- rutile TiO2 with 1 N for O and 1 interstitial H in 8 formula units, lowest arrangement found, stress-free, space group Cm, the ideal rutile cell's axes a ≤ b, single domain at 0 K and fixed strain: DFT-PBEsol (remark: the same calculation in r2SCAN+rVV10 missed its lab check; a very soft mode makes the permittivity uncertain along one axis; the cell is polar, so this may be a frozen ferroelectric's response; its symmetry isn't settled; undoped rutile TiO2 comes out much too soft) lower bound on the mean static permittivity 200, static k-value in the a direction 116, b-axis static k value 150, lower bound on the static permittivity along c 350